Calculated properties

crystal, system, functional, remark, lower limit of the common logarithm of the Mo(110)-to-SiO2 uptake-rate ratio at 150 °C, lower limit of the common logarithm of the Mo(110)-to-SiO2 uptake-rate ratio at 250 °C, lower limit of the common logarithm of the Mo(110)-to-SiO2 uptake-rate ratio at 350 °C, upper limit of log10(R_Mo(110)/R_SiO2) for uptake at 150 °C, upper limit of log10(R_Mo(110)/R_SiO2) for uptake at 250 °C, upper limit of log10(R_Mo(110)/R_SiO2) for uptake at 350 °C
"bare molybdenum(110) versus amorphous SiO2, OH coverage 4.1 nm⁻²", "initial uptake of tricarbonyl(trimethylenemethane)ruthenium after the inhibitor aniline (100 Pa; a full layer wherever it stays), partial pressure of the precursor: 10 Pa", transition-state theory on optB88-vdW//r2SCAN+rVV10 (no better than guessing on published processes), "r2SCAN+rVV10 missed its lab check on sticking probabilities; first steps on ideal surfaces, not a film's selectivity; one patch of a glass that a learned potential made; the limits are for a further step that takes 1 s or no time; the reference surface relaxed to a lower form; the slab has a lower form; this approach missed its lab check on selectivity; uptake on Mo(110) is rough", -12.8, -13.2, -13.3, -10.8, -6.9, -3.9